{"compound": "BaHfP2", "space_group": "R-3m, No. 166", "system": "at 1.5 GPa", "method": "MACE-MPA-0 (machine-learned potential)", "volume [Å³/atom]": 24.1}
{"compound": "Fe2PBr", "space_group": "R3m", "method": "PBEsol", "density of states within about 0.2 eV of the Fermi energy [states/eV per atom]": 0.997, "mean magnitude of the group velocity on the Fermi surface [10⁵ m/s]": 1.403, "spin polarization around the Fermi energy [%]": -70.47, "maximum atom-resolved spin moment [μB]": 3.034}